{"formula": "Co2CrO6", "sg": "P-31m", "xc": "r2SCAN+rVV10", "formation enthalpy [eV/atom]": -1.34}
{"formula": "calcium fluoroberyllate (CaBeF4)", "sg": "I41/amd", "xc": "hybrid DFT (HSE06)", "formation enthalpy [eV/atom]": -3.78}
{"formula": "IrSbSe", "sg": "Pca21", "xc": "DFT (r2SCAN)", "formation enthalpy [eV/atom]": -0.55}
{"formula": "iron palladium (FePd)", "sg": "P4/nmm", "xc": "DFT (r2SCAN)", "formation enthalpy [eV/atom]": -0.12}
{"formula": "GeNbO4", "sg": "I41/a", "xc": "r2SCAN+rVV10", "formation enthalpy [eV/atom]": -2.32}
{"formula": "Sc2CoNiGa2", "sg": "P21/m", "case": "no spin", "xc": "DFT-PBE", "formation enthalpy [eV/atom]": -0.59}
{"formula": "wurtzite MnO", "sg": "P63mc", "measured": "MnO (cubic, Fm-3m): formation enthalpy -385.1 kJ/mol, or -1.996 eV/atom (298 K)", "xc": "r2SCANh", "formation enthalpy [eV/atom]": -2.01}
{"formula": "Ba5Po3F4", "sg": "P4/mmm", "xc": "r2SCAN+rVV10", "formation enthalpy [eV/atom]": -3.04}
{"formula": "Fe3Cr2O6", "sg": "P-1", "xc": "r2SCAN+U", "formation enthalpy [eV/atom]": -1.80}
{"formula": "silicon dioxide (SiO2)", "sg": "Fd-3m", "measured": "formation enthalpy -216.1 kcal/mol (β-cristobalite, 298 K)", "xc": "DFT-PBE", "formation enthalpy [eV/atom]": -2.77}
{"formula": "magnesium fluoride (MgF2)", "sg": "I41/amd", "measured": "MgF2 (sellaite, P42/mnm): formation enthalpy -1124.2 kJ/mol (298.15 K)", "xc": "hybrid DFT (HSE06)", "formation enthalpy [eV/atom]": -3.66}
{"formula": "TaMnBe", "sg": "Imma", "xc": "DFT (r2SCAN)", "formation enthalpy [eV/atom]": -0.15}
{"formula": "Ni2Hf3Ta2O13", "sg": "Pm", "xc": "DFT-PBE", "formation enthalpy [eV/atom]": -2.63}
{"formula": "Cr2OsN4", "sg": "Fd-3m", "xc": "DFT (r2SCAN)", "formation enthalpy [eV/atom]": -0.18}
{"formula": "ZrCoOsGa", "sg": "F-43m", "xc": "DFT (r2SCAN)", "formation enthalpy [eV/atom]": -0.33}
{"formula": "K2SeO3", "sg": "P-3m1", "measured": "K2SeO3 (phase not stated): formation enthalpy -979.5 kJ/mol (298 K)", "xc": "DFT-PBE", "formation enthalpy [eV/atom]": -1.47}
{"formula": "Ba3P14", "sg": "P3", "xc": "r2SCAN+rVV10", "formation enthalpy [eV/atom]": -0.52}
{"formula": "CoMoBr6", "sg": "P1", "xc": "r2SCAN+U+rVV10", "formation enthalpy [eV/atom]": -0.65}
{"formula": "Ta4SnTe", "sg": "Pmma", "xc": "DFT-PBE", "formation enthalpy [eV/atom]": -0.06}
{"formula": "Ca2Rh9B6", "sg": "P6/mmm", "xc": "DFT (r2SCAN)", "formation enthalpy [eV/atom]": -0.59}
{"formula": "Lu3YO6", "sg": "C2/m", "xc": "r2SCAN+rVV10", "formation enthalpy [eV/atom]": -3.88}
{"formula": "CuBrCl", "sg": "Cm", "xc": "DFT (r2SCAN)", "formation enthalpy [eV/atom]": -0.59}
{"formula": "BaYAgTe3", "sg": "Cmcm", "xc": "HSEsol", "formation enthalpy [eV/atom]": -1.49}
{"formula": "Ti2N2S", "sg": "P-3m1", "xc": "DFT (r2SCAN)", "formation enthalpy [eV/atom]": -1.59}